Simulation summary

Compound  Space group  System  Functional  Result
Sr₂BiI  R3̄m, #166  -  DFT-PBEsol  minimum optical phonon frequency ω_min at the Γ point (imaginary modes negative) 49.27 cm⁻¹
Rb₂PbCd₂Se₄  C2/m, #12  4 GPa  DFT-HSE06  threshold energy for strong absorption (10 per micrometer) 3.231 eV; reflectivity at 589 nm 21.52 %; index of refraction at 589 nm 2.731; extinction coefficient k at 589 nm 0.000; index of refraction at 193 nm 1.862; extinction coefficient k at 193 nm 1.617
Al4N2AsSb  P-4m2  -  DFT-r2SCAN  volume per atom 16.5 Å³ per atom
BaSrCa₄P₂As₂  I4mm, #107  -  DD-RSH-CAM  calculated band-gap energy 2.44 eV
Ru3Pt2Ni  P3m1  -  SevenNet-l3i5 (machine-learned potential)  B_0 268 GPa
SnMoS₄  -  2D form  DFT-r2SCAN  IP 5.96 eV
ordered Al₄.₅In₁.₅N  P3̄m1, #164  -  SevenNet-l3i5 (machine-learned potential)  volume per atom 17.6 Å³ per atom
KGeVCl₆  C2, #5  spiral magnetic structure, 90° turn angle  LDA+U  magnetization M 0.00 μ_B/atom
antiperovskite FeCo₃N  -  -  PET-OMat-S (machine-learned potential)  ΔE_f -0.01 eV per atom
HfRhPtZn  I4̄m2, #119  -  RPA@r²SCAN  ΔE_f -0.92 eV per atom
Ca2ScRuO6  C2/m  -  DFT-HSE06  largest single-site spin moment (m_max) 2.187 Bohr magnetons
SrCa₄Mg  P4/mmm, #123  -  DFT-PBEsol  near-Fermi-level density of states (DOS, window half-width ≈ 0.2 eV) 1.156 states/eV per atom; modulus of rigidity (Hill average) 7.55 GPa; Hill Young's modulus E_H 19.92 GPa; single-crystal elastic constant C11 25.11 GPa; single-crystal elastic constant C12 14.70 GPa; single-crystal elastic constant C13 16.79 GPa